- CsCl-type PdCu, Mo replacing Pd, sublattice concentration 1/16: vdW-DF-C09 (remark: doubtful) total spin moment m_s of the cell 0.003 μ_B, maximum atom-resolved spin moment 0.002 μ_B
- Sr₃Pd₄Sb₄ in Pmmm, neutral Pd antisite on the Sb site (10-fold site), supercell of 33 atoms: DFT (r2SCAN) electronic density of states near the Fermi level (within about 0.4 eV) 0.331 states/eV per atom
- Nb₂AsP in Pc, neutral interstitial F atom, supercell of 32 atoms: hybrid DFT (HSE06) calculated electronic gap between occupied and empty levels 0.000 eV
- BaSr2Au6 in P6/mmm: DFT (r2SCAN) calculated bandgap 0.00 eV
- SrCaZr₂N₄ in Imma: MACE-MPA-0 (machine-learned potential) (remark: doubtful: the cell and its end members may not have kept one structure) mixing energy relative to CaZrN₂ and SrZrN₂ in the Imma structure 58.62 meV atom⁻¹
- La₆Al₂O in Fm3̄m: HSE12 electronic density of states near the Fermi level (within about 0.4 eV) 0.658 states/eV per atom
- KAg₂PSe₄ in I4̄2m, (100) slab, 3.4 Å thick film: DFT (PBEsol) valence band maximum below the vacuum level 5.26 eV
- europium oxide fluoride in R3̄m: hybrid DFT (HSE06) net spin moment 2.00 μ_B/atom
- IrIn₆ in P4/mmm, Ag replacing Ir, sublattice concentration 1/4: hybrid DFT (HSE06) electronic density of states near the Fermi level (within about 0.4 eV) 0.417 states/eV per atom
- stishovite (silicon dioxide), Pt replacing Si, sublattice concentration 1/16: hybrid DFT (HSE06) ΔE_sub 7.72 eV
- Ba₂Ir₃O₉ in I23, Sb replacing Ir, sublattice concentration 1/6: hybrid DFT (HSE06) electronic density of states near the Fermi level (within about 0.4 eV) 0.192 states/eV per atom
- Au₂Si in Fm3̄m, In replacing Si, sublattice concentration 1/16: DFT-LDA electronic density of states near the Fermi level (within about 0.4 eV) 0.354 states/eV per atom
- NbPtNi₄ in F4̄3m: DFT (r2SCAN) theoretical density 11.91 g/cm³, mean nearest-neighbour distance 2.477 Å, lattice parameter along the a axis 6.630 Å, average distance d_avg from Ni to the 6 nearest atoms 2.344 Å
- Ga₄Al₂N₃As₂P in R3: DFT (r2SCAN) formation enthalpy -0.43 eV/atom
- In₅Se₈ in I4̄m2: DFT (r2SCAN) electronic density of states near the Fermi level (within about 0.4 eV) 0.566 states/eV per atom
- CaCu₂GaGe in Imm2, (100) slab, 12.0 Å thick film: optB88-vdW electronic density of states near the Fermi level (within about 0.2 eV) 0.371 states/eV per atom
- Ru₄CoAl₅ in P4/mmm, (110) slab, 8.3 Å thick film: N12 surface energy σ 2.55 J/m^2
- Bi₂Se₂Te in R3m: r2SCAN+D4 hole conductivity effective mass (directional harmonic mean) 0.339 mₑ
- caesium tetrafluoroaluminate in P6̄2m, Hg replacing Al, sublattice concentration 1/6: DFT (PBEsol) total spin moment m_s of the cell 1 μ_B, maximum atom-resolved spin moment 0.321 μ_B
- ScZrPd6 in P4/mmm, Ti substituting for Zr, 1 in 4: DFT (r2SCAN) ΔE_sub 0.88 eV
- Sc₂HfIr₂ in P3̄m1, (112̄0) slab, 4.5 Å thick film: hybrid DFT (HSE06) electron work function 3.50 eV
- TmPd₂Si₂ in I4/mmm: DFT (PBEsol) net spin moment 0.27 μ_B/atom
- Ta₇Nb₅ in Cmmm, Ti replacing Nb (site 3 of 3), sublattice concentration 1/10: DFT (r2SCAN) lattice parameter along the a axis 6.614 Å, unit cell dimension b 19.80 Å, lattice parameter c 3.301 Å, mean dopant–neighbour distance over the 8 closest atoms 2.869 Å, relative change in volume per atom -0.212 %
- Na3InCl6 in R-3: DD-r2SCANH calculated largest gap near E_F 7.112 eV, calculated electronic gap between occupied and empty levels 7.112 eV
- CdHg₂ZnS₄ in I4̄2m, (100) slab, 8.6 Å thick film: SevenNet-0 (machine-learned potential) surface energy σ 0.58 J/m^2
- Mn₂ZnO₆ in P3̄1m, neutral missing O atom, pure-element reservoirs, 27-atom supercell: hybrid DFT (HSE06) (remark: doubtful: it includes the strain energy of another functional's geometry) E_f -0.94 eV
- chalcopyrite zinc silicon diphosphide, Bi replacing Si, sublattice concentration 1/8: DFT (r2SCAN) lattice parameter along the a axis 5.419 Å, lattice parameter c 10.64 Å, mean dopant–neighbour distance over the 4 closest atoms 2.631 Å, relative change in volume per atom 3.522 %
- Ta₂NbRu₃GeSi₂ in Amm2: hybrid DFT (HSE06) (remark: doubtful: it includes the strain energy of another functional's geometry) mixing energy relative to Ta₃Ru₃GeSi₂ and Nb₃Ru₃GeSi₂ in the P6̄2m structure -1.038 meV atom⁻¹
- HfTiSnS₆ in R3, two-dimensional (2D) nanosheet, layer number N = 1: rVV10 electron effective mass 0.57 mₑ
- CaZn₂AlSi in I4̄m2, neutral Zn antisite on the Si site, supercell of 25 atoms: hybrid DFT (HSE06) electronic density of states near the Fermi level (within about 0.4 eV) 0.211 states/eV per atom
- Ag₂ZnSiO₄ in I4̄, (100) slab, 9.9 Å thick film: DFT-LDA valence band maximum below the vacuum level 6.38 eV
- Ti₂CrCoPt₂Al₂ in P4̄m2, Mn replacing Pt (site 1 of 2), sublattice concentration 1/8: DFT (PBEsol) (remark: doubtful) ΔE_sub 1.13 eV